Compound	Case	Method	Remark	Ru–H bond length of the newly formed bond in the product [angstrom]
amorphous Si3N4 with 4.3 NH2 and 4.3 NH per nm², carrying the product of Ru(chd)(CO)3 → Ru(chd)(CO)2* + CO	reaction Ru(chd)(CO)2* + H2 → Ru(chd)(CO)(H2)* + CO (with the co-reactant's H-H bond parted), 1.16 nm² cell	r²SCAN+rVV10	its edge-sharing tetrahedra may be unusually reactive; one patch of a glass that a learned potential made; the slab has a lower form	1.57